Simulation summary

Cd2CoPtN (space group P4/mmm); HSE06; bulk modulus K 131 GPa